Computed values

Task: estimate the DFT-HSE06 result for Tl2BeCl4 (space group Pnma) (carriers: electrons).
Answer: effective mass m* of electrons along the axis of smallest mass from the HSE06 hybrid functional 1.28 mₑ, effective mass m* of electrons along the axis of largest mass from the HSE06 hybrid functional 3.88 mₑ, assured DOS mass md* for electrons from HSE06 2.35 mₑ, n-type Fermi surface complexity factor Nv*K* from HSE06 2.1, assured Nv*K* for electrons (HSE06) 1.3 and min[E_CB2(k) − E_CB1(k)] for k near the CBM (HSE06) 0.00 eV

Q: What does DFT-HSE06 give for CdGaSbTe (space group R3m) (carriers: electrons)?
A: The effective mass m* of electrons along the axis of smallest mass from the HSE06 hybrid functional is 0.03 mₑ, the effective mass m* of electrons along the axis of largest mass from the HSE06 hybrid functional is 0.07 mₑ, the assured DOS mass md* for electrons from HSE06 is 0.04 mₑ, the n-type Fermi surface complexity factor Nv*K* from HSE06 is 0.9, the assured Nv*K* for electrons (HSE06) is 0.9 and the min[E_CB2(k) − E_CB1(k)] for k near the CBM (HSE06) is 1.34 eV.

Q: What does DFT-HSE06 give for HgGa4As4S (space group I-4) (carriers: electrons)?
A: The effective mass m* of electrons along the axis of smallest mass from the HSE06 hybrid functional is 0.06 mₑ, the effective mass m* of electrons along the axis of largest mass from the HSE06 hybrid functional is 0.07 mₑ, the assured DOS mass md* for electrons from HSE06 is 0.06 mₑ, the n-type Fermi surface complexity factor Nv*K* from HSE06 is 0.9, the assured Nv*K* for electrons (HSE06) is 0.9 and the min[E_CB2(k) − E_CB1(k)] for k near the CBM (HSE06) is 2.94 eV.

Task: estimate the DFT-HSE06 result for BaAu2GeSe4 (space group C222_1) (carriers: electrons).
Answer: effective mass m* of electrons along the axis of smallest mass from the HSE06 hybrid functional 0.33 mₑ, effective mass m* of electrons along the axis of largest mass from the HSE06 hybrid functional 1.00 mₑ, assured DOS mass md* for electrons from HSE06 0.50 mₑ, n-type Fermi surface complexity factor Nv*K* from HSE06 1, assured Nv*K* for electrons (HSE06) 1 and min[E_CB2(k) − E_CB1(k)] for k near the CBM (HSE06) 0.52 eV

Q: What does DFT-HSE06 give for Pb3TiO5 (space group P21) (carriers: electrons)?
A: The effective mass m* of electrons along the axis of smallest mass from the HSE06 hybrid functional is 1.08 mₑ, the effective mass m* of electrons along the axis of largest mass from the HSE06 hybrid functional is 3.60 mₑ, the assured DOS mass md* for electrons from HSE06 is 2.33 mₑ, the n-type Fermi surface complexity factor Nv*K* from HSE06 is 2.2, the assured Nv*K* for electrons (HSE06) is 2 and the min[E_CB2(k) − E_CB1(k)] for k near the CBM (HSE06) is 0.11 eV.

Task: estimate the DFT-HSE06 result for Hg5Te4S (space group P3m1) (carriers: electrons).
Answer: effective mass m* of electrons along the axis of smallest mass from the HSE06 hybrid functional 0.33 mₑ, effective mass m* of electrons along the axis of largest mass from the HSE06 hybrid functional 1.39 mₑ, assured DOS mass md* for electrons from HSE06 0.54 mₑ, n-type Fermi surface complexity factor Nv*K* from HSE06 1.3, assured Nv*K* for electrons (HSE06) 1.3 and min[E_CB2(k) − E_CB1(k)] for k near the CBM (HSE06) 0.19 eV

Task: estimate the DFT-HSE06 result for SiS2 (space group P2_1/c) (carriers: electrons).
Answer: effective mass m* of electrons along the axis of smallest mass from the HSE06 hybrid functional 0.27 mₑ, effective mass m* of electrons along the axis of largest mass from the HSE06 hybrid functional 15.59 mₑ, assured DOS mass md* for electrons from HSE06 2.08 mₑ, n-type Fermi surface complexity factor Nv*K* from HSE06 5.3, assured Nv*K* for electrons (HSE06) 5.3 and min[E_CB2(k) − E_CB1(k)] for k near the CBM (HSE06) 0.00 eV

Q: What does DFT-HSE06 give for Ag2HgGeS4 (space group Pc) (carriers: electrons)?
A: The effective mass m* of electrons along the axis of smallest mass from the HSE06 hybrid functional is 0.16 mₑ, the effective mass m* of electrons along the axis of largest mass from the HSE06 hybrid functional is 0.18 mₑ, the assured DOS mass md* for electrons from HSE06 is 0.17 mₑ, the n-type Fermi surface complexity factor Nv*K* from HSE06 is 0.9, the assured Nv*K* for electrons (HSE06) is 0.9 and the min[E_CB2(k) − E_CB1(k)] for k near the CBM (HSE06) is 1.34 eV.

Q: What does DFT-HSE06 give for AgAl3As2Te2 (space group P-4m2) (carriers: electrons)?
A: The effective mass m* of electrons along the axis of smallest mass from the HSE06 hybrid functional is 0.28 mₑ, the effective mass m* of electrons along the axis of largest mass from the HSE06 hybrid functional is 14.87 mₑ, the assured DOS mass md* for electrons from HSE06 is 0.75 mₑ, the n-type Fermi surface complexity factor Nv*K* from HSE06 is 2.5, the assured Nv*K* for electrons (HSE06) is 2.5 and the min[E_CB2(k) − E_CB1(k)] for k near the CBM (HSE06) is 0.10 eV.

Q: What does DFT-HSE06 give for InGeSe (space group R-3m) (carriers: electrons)?
A: The effective mass m* of electrons along the axis of smallest mass from the HSE06 hybrid functional is 0.08 mₑ, the effective mass m* of electrons along the axis of largest mass from the HSE06 hybrid functional is 0.08 mₑ, the assured DOS mass md* for electrons from HSE06 is 0.08 mₑ, the n-type Fermi surface complexity factor Nv*K* from HSE06 is 0.9, the assured Nv*K* for electrons (HSE06) is 0.9 and the min[E_CB2(k) − E_CB1(k)] for k near the CBM (HSE06) is 0.87 eV.

Task: estimate the DFT-HSE06 result for BaSrZrSnO6 (space group F-43m) (carriers: electrons).
Answer: effective mass m* of electrons along the axis of smallest mass from the HSE06 hybrid functional 0.40 mₑ, effective mass m* of electrons along the axis of largest mass from the HSE06 hybrid functional 0.40 mₑ, assured DOS mass md* for electrons from HSE06 0.39 mₑ, n-type Fermi surface complexity factor Nv*K* from HSE06 1.1, assured Nv*K* for electrons (HSE06) 1 and min[E_CB2(k) − E_CB1(k)] for k near the CBM (HSE06) 0.14 eV

Q: What does DFT-HSE06 give for Sr3Ga2N4 (space group Pnna) (carriers: electrons)?
A: The effective mass m* of electrons along the axis of smallest mass from the HSE06 hybrid functional is 0.26 mₑ, the effective mass m* of electrons along the axis of largest mass from the HSE06 hybrid functional is 0.32 mₑ, the assured DOS mass md* for electrons from HSE06 is 0.27 mₑ, the n-type Fermi surface complexity factor Nv*K* from HSE06 is 1, the assured Nv*K* for electrons (HSE06) is 1 and the min[E_CB2(k) − E_CB1(k)] for k near the CBM (HSE06) is 1.2 eV.

Task: estimate the DFT-HSE06 result for Ga3PSe3 (space group Pmn2_1).
Answer: effective mass m* of electrons along the axis of smallest mass from the HSE06 hybrid functional 0.15 mₑ, effective mass m* of electrons along the axis of largest mass from the HSE06 hybrid functional 0.23 mₑ, min[E_CB2(k) − E_CB1(k)] for k near the CBM (HSE06) 0.29 eV, assured Nv*K* for electrons (HSE06) 0.9, assured DOS mass md* for electrons from HSE06 0.16 mₑ and minimum vertical separation between the two lowest conduction bands near the CBM (HSE06, up to 5 eV) 0.29 eV

Q: What does DFT-HSE06 give for orthorhombic CaTiO3 (carriers: electrons)?
A: The effective mass m* of electrons along the axis of smallest mass from the HSE06 hybrid functional is 0.71 mₑ, the effective mass m* of electrons along the axis of largest mass from the HSE06 hybrid functional is 1.03 mₑ, the assured DOS mass md* for electrons from HSE06 is 1.29 mₑ, the n-type Fermi surface complexity factor Nv*K* from HSE06 is 1.8, the assured Nv*K* for electrons (HSE06) is 1.8 and the min[E_CB2(k) − E_CB1(k)] for k near the CBM (HSE06) is 0.02 eV.